We ran DD-PBE0 on HSE06 geometries on an Ir interstitial (Ir_i) in alpha-quartz silica in #154 (charge 0, spin 1/2, about C1 symmetry, nucleus: Ir with 2 O at 1.97 to 2.11 Å and 1 Si at 2.25 Å, part of the defect and with the most spin) (remark: transition-metal guests' couplings missed their lab check; much of the isotropic part may be the PAW potential's error; the PAW potential made test molecules' isotropic parts too large; the orbital term is left out, and may be large; the isotropic part lacks core polarization) and found that its Fermi contact hyperfine coupling of ¹⁹³Ir is 296 MHz.